crystal & system & theory & mean distance between bonded silicon and iodine atoms [Å] & mean Si-Si bond length [Å] & minimum intermolecular I–I distance [Å] \\
\hline
Si$_2$I$_6$ in solid form & R$\bar{3}$ molecular crystal with 1 formula unit in the primitive unit cell & rev-vdW-DF2 & 2.464 & 2.346 & 4.13 \\